perovskite-phase SrTiO3 with 1 strontium substituted for titanium and 1 oxygen vacancy for every 8 formula units, lowest-energy config. found, stress = 0, SG P1, pseudocubic a ≤ b ≤ c, single domain, 0 K, const. strain by r²SCAN+rVV10 with PBEsol's Born charges and ε∞ (remark: this method missed its lab check; the cell is polar, so this may be a frozen ferroelectric's response; omits the quantum motion that keeps real SrTiO3 non-polar) -> lowest eigenvalue of ε(0) 32.6, second-largest principal static dielectric constant 53.0, largest principal static dielectric constant 70.4
the reaction Ti(NH3)Cl2* → TiCl2* + NH3* on N/Ti-terminated TiN(100) by harmonic transition-state theory on rev-vdW-DF2 (remark: this method missed its lab check on barriers) -> log10 of the forward rate coefficient in s⁻¹ at 200 °C 9.5, log10 of the forward rate coefficient in s⁻¹ at 300 °C 10.0, log10 of the forward rate coefficient in s⁻¹ at 400 °C 10.3, log10 kb (s⁻¹ per site, unit coverages) at 300 °C 10.3
amorphous Ga-Zn-O with Ga:Zn = 1:5, Zn atom (bonded to 4 O; 3.19 Å from the defect) at an O vacancy (charge +2; the missing O was bonded to 1 Ga and 3 Zn; nearest metals Zn at 2.3 Å, Zn at 2.4 Å, Ga at 2.7 Å, Zn at 2.7 Å and Zn at 3.2 Å) by DFT-r2SCAN (remark: not checked against measurements; a learned potential made the glass; without the cell's charged background, about 0.2 eV higher per unit of positive charge; with the core hole its sign may differ) -> initial-state ΔBE(Zn 1s) vs. the Zn mean in the defect-free film -0.05 eV, initial-state Zn 1s core-level binding energy shift relative to the same atom in the defect-free structure 0.10 eV
amorphous HfO2 with 6.7 OH per nm², MoCl5 adsorbed on a full inhibitor layer of acetic acid (bound by AcOH + OH* → C2H3O2* + H2O; 6.7 per nm²), 1.19 nm² cell by transition-state theory on rev-vdW-DF2//r²SCAN+rVV10 (remark: not checked against measurements; one patch of a glass that a learned potential made; with estimated vibrations) -> activation energy for molecular desorption from the Arrhenius equation at 400 °C 1.12 eV, log10 k_des (k_des in s⁻¹) for desorption of the intact molecule at 250 °C 8.2, log10 k_des (k_des in s⁻¹) for desorption of the intact molecule at 400 °C 10.7, log10 k_des (k_des in s⁻¹) for desorption of the intact molecule at 550 °C 12.2
Mo(HBr)(NH)Br3* on the Mo/N-terminated β-Mo2N(001) surface by rev-vdW-DF2 -> net atoms-in-molecules (AIM) charge of the adsorbate -1.16 e, work function change upon adsorption at one adsorbate per 1.08 nm² -0.44 eV, harmonic ν_max of the adsorbate 3352 cm⁻¹
gas-phase ion-pair formation e⁻ + SnCl4(PMe3) → SnCl4⁻ + PMe3⁺ + e⁻ by ωB97M-V//ωB97X-D3(BJ) (remark: not checked against measurements) -> thermodynamic energy threshold E_thr at 0 K 6.22 eV
Mo(110) with 0.9 Cl per nm² on its terrace, etch step *MoCl2 + *Cl → MoCl3(g) (the Mo is an adatom, and takes Cl from the terrace), 1.12 nm² cell by r²SCAN+rVV10 (remark: other bonds change too) -> transition-state Bader charge of the reacting Cl atom -0.64 e
gaseous RhCp(PMe3), name: (cyclopentadienyl)(trimethylphosphine)rhodium by binary-encounter-Bethe (BEB) theory on Hartree-Fock orbitals with an ωB97M-V threshold (remark: not checked against measurements; Hartree-Fock's electronic state may differ from DFT's; a ground state's spin is unsure) -> total electron ionization (EI) cross-section maximum 29.4 Å², E(σ_max) for electron-impact ionization 72 eV
gas-phase ion-pair formation e⁻ + PH(iPr) → P(iPr)⁺ (rearranged) + H⁻ + e⁻ by CCSD(T)//ωB97X-D3(BJ) (remark: not checked against measurements) -> thermodynamic energy threshold E_thr at 0 K 10.52 eV
silicon (100)-(2×1) with a single hydrogen on each dimer atom, etch step (*Si)2(*SiH)GeH + HCl(g) → (*Si)2GeHCl + *SiH2 (HCl breaking the Ge-Si dimer bond; Ge in place of the reacting Si atom), lateral cell area of 1.18 nm² by r²SCAN+rVV10 (remark: not checked against measurements) -> adsorption energy E_ads prior to reaction, with negative values for exothermic adsorption -0.15 eV, product energy with respect to the separated reactants -0.60 eV
alpha-Al2O3 (space group R-3c), interstitial H, in its lowest form at each charge by DFT-r2SCAN (remark: not checked against measurements) -> relaxation volume ΔV_rel of the +1 charge state, Fermi energy at the valence band edge 3.2 Å3, relaxation volume (charge state +1, electron reservoir at the CBM) 11.2 Å3, strain derivative of the defect formation energy, dE_f/dε, for biaxial tension in the (001) plane, q = +1, EF at the VBM 19 meV/%, dE_f/dε for uniaxial stress ∥ [100] (ε > 0 in tension, q = +1, EF = E_VBM, min. over orientations) -23 meV/%, max ∂E_form/∂ε for [100] uniaxial stress, tension positive, maximum taken over orientations, charge state q = +1, εF = VBM 29 meV/%
bare silicon (001) wafer surface, 2×1 reconstructed, reaction Al (second layer) + Si (top layer) → Al (top layer) + Si (second layer) (direct exchange between the top two layers; the two bonded atoms swap places directly, with no adatom or vacancy to help), 2.36 nm² slab cell by r²SCAN+rVV10 -> zero-point correction to the activation barrier -0.05 eV, zero-point correction to ΔE_rxn 0.01 eV